| compound | symmetry | case | functional | result |
|---|---|---|---|---|
| In3MgBa | I-4m2 | - | r2SCAN+D3(BJ) | average DOS within approximately ±0.4 eV of the Fermi level 0.294 states/eV per atom |
| Sn6Ru4Y | I-42m | (001) surface, 14.7 Å thick film | r2SCAN+SOC | vacuum work function 4.74 eV |